Calculated properties

Q: What does r²SCAN+rVV10 give for C7H6CuIN4 [P-1]?
A: The mean Bader basin volume V_Bader of Cu is 14.6 Å³, the mean Bader basin volume V_Bader of C is 9.8 Å³, the mean Bader basin volume V_Bader of N is 13.2 Å³, the mean Bader basin volume V_Bader of H is 6.0 Å³ and the mean Bader basin volume V_Bader of I is 46.2 Å³.

Task: estimate the r²SCAN+rVV10 result for La6Ge2PTe3 [C2/m].
Answer: abs. cross section per particle volume (small sphere in water, 400–700 nm) 12 μm²/μm³ and abs. cross section per particle volume (small sphere in water, 700–1350 nm) 6.3 μm²/μm³

Task: estimate the r2SCAN result for Ru9Al3B8 [P-62m].
Answer: volume per atom 10 A^3/atom

Task: estimate the r2SCAN result for ScPt [Pnma].
Answer: Sc 3d PDOS per atom integrated over occupied states 1.8, E_F-referenced center of mass of the occupied Sc 3d partial DOS -2.63 eV, Pt 5d PDOS per atom integrated over occupied states 9.0 and E_F-referenced center of mass of the occupied Pt 5d partial DOS -3.65 eV

Q: What does r2SCAN give for ZrNb5C5 [C2/m]?
A: The CIELAB lightness L* is 77, the colour parameter a* is -1, the CIELAB b* is 6 and the chroma in the CIE L*a*b* colour space is 6.

Q: What does r2SCAN give for ThCr2Si2-type SrPd2Sb2?
A: The formation energy per atom is -0.8 eV atom⁻¹.

Q: What does r2SCAN give for Ba2CaPt4Sn3 [P-4m2]?
A: The spectral position of the reflectivity minimum is 460 nm and the reflectance at the dip is 33 %.

Task: estimate the r²SCAN+rVV10 result for NpCl5 [I4/m].
Answer: m_e* (∥ ab) 24 m_e

Q: What does GW (G₀W₀@r²SCAN) give for LiSr2ReN4 [P21/m]?
A: The theoretical VBM–CBM gap is 3.4 eV.

Task: estimate the r²SCAN+rVV10 result for K2NaIBr6 [P-1].
Answer: nearest-neighbour bond length d(I–Br) 2.67 angstrom, nearest-neighbour bond length d(Na–Br) 2.88 angstrom and nearest-neighbour bond length d(K–Br) 3.32 angstrom

Task: estimate the r2SCAN result for HfZrAgAu [P4mm].
Answer: Im ε_inter at ħω = 0.5 eV 7.4, Im ε_inter at ħω = 0.75 eV 5.9, Im ε_inter at ħω = 1 eV 15, Im ε_inter at ħω = 1.25 eV 26, Im ε_inter at ħω = 1.5 eV 25 and Im ε_inter at ħω = 2 eV 21

Task: estimate the r²SCAN+rVV10 result for Au2GaAlSe4 [I-4].
Answer: magnitude of the Al quadrupole coupling constant 0.591 MHz, highest pure quadrupole resonance frequency of aluminum 0.177 MHz, zz component of the Se electric-field-gradient tensor in its principal axis system 10.6 ×10²¹ V/m² and asymmetry parameter η of the Se EFG tensor 0.80

Task: estimate the r2SCAN result for Ca2Pt2AlSn3 [Cm].
Answer: nearest-neighbour bond length d(Pt–Al) 2.56 angstrom, nearest-neighbour bond length d(Pt–Sn) 2.71 angstrom and nearest-neighbour bond length d(Ca–Pt) 2.95 angstrom

Task: estimate the r2SCAN result for Sr3Au2In [P4/mmm].
Answer: abs. cross section per particle volume (small sphere in water, 400–700 nm) 38 μm²/μm³ and abs. cross section per particle volume (small sphere in water, 700–1350 nm) 7.1 μm²/μm³

Task: estimate the r2SCAN result for RuZn15 [P-6m2].
Answer: CIELAB lightness L* 83, colour parameter a* -3, CIELAB b* -5 and chroma in the CIE L*a*b* colour space 5

Task: estimate the r2SCAN result for Y3Pd7Ge2 [I4/mmm].
Answer: formation energy per atom -0.8 eV atom⁻¹